Simulation summary

formula	system	theory	remark	core-level W 4f7/2 binding energy (from the Fermi level, calibrated to one measured line) [eV]	core-level W 4f7/2 binding-energy shift (relative to the substrate's own line) [eV]
adsorbate-free W (110) facet	surface W atom (bonded to 10 W, and to Br of the adsorbate; level with the adsorbate-free surface's top heavy atom; one of 2 alike) beside intact adsorbed HBr, coverage 0.88 per nm²	RPBE ΔSCF on r²SCAN+rVV10 geometries	its lab check passed, but had no case like this; at best metastable, as a reacted form is lower	31.24	-0.16